DFT results

formula & space group & functional & result \\
\hline
FeRh$_6$Al$_5$ & Cmmm, #65 & r²SCAN & V/N 13.2 Å3/atom \\
HfMn6Ge6 & P6/mmm & r²SCAN & bulk modulus K 147 GPa \\
Ca$_6$As$_2$NS & P2$_1$/c, #14 & r²SCAN & net spin moment 0.10 μ_B/atom \\
LaPt5Ge2 & Immm & r²SCAN & average QTAIM atomic volume of La 20.3 Å^3; average QTAIM atomic volume of Pt 19.3 Å^3; average QTAIM atomic volume of Ge 12.6 Å^3 \\
NbVSb$_4$ & Cm, #8 & r²SCAN & 44 component of the elastic stiffness tensor in Voigt notation 96.9 GPa; 55 component of the elastic stiffness tensor in Voigt notation 69.5 GPa; 66 component of the elastic stiffness tensor in Voigt notation 63.6 GPa; 15 component of the elastic stiffness tensor in Voigt notation 7.0 GPa; 25 component of the elastic stiffness tensor in Voigt notation 12.8 GPa; 35 component of the elastic stiffness tensor in Voigt notation -11.3 GPa \\
trigonal Cl6MnPuRb & P-31c & r2SCAN+U & Pu 5f-band center vs. VBM (occupied states) -0.55 eV; number of 3p electrons per chlorine atom in filled states 5.5; Cl 3p-band center vs. VBM (occupied states) -2.78 eV \\
YZrIrO$_6$ & P-31c, #163 & r²SCAN & highest spin moment in any atom-centred sphere 0.81 Bohr magnetons \\
Sr$_2$Ni$_3$PtSn$_4$ & P-4m2, #115 & r²SCAN & volume-normalized absorption cross section of a small nanosphere in water (400–700 nm) 28 μm²/μm³; volume-normalized absorption cross section of a small nanosphere in water (700–1350 nm) 6.1 μm²/μm³ \\